Q: What does optB88-vdW//r²SCAN+rVV10 give for the reaction [C6H6N]* + Ru(tmm)(CO)3 → [C6H6N]Ru(tmm)(CO)2* + CO (Ru(tmm)(CO)3 = tricarbonyl(trimethylenemethane)ruthenium) at a full inhibitor layer of aniline (bound by aniline → C6H6N* + H*; 1.7 per nm²), less one molecule per cell, on bare a-HfO2 (1.19 nm² cell) (remark: not checked against measurements; one patch of a glass that a learned potential made; the reference layer relaxed to a lower form)?
A: The E(adsorbed products) − E(separated reactants) is -0.22 eV and the reaction energy including product desorption, relative to the separated reactants is 0.04 eV.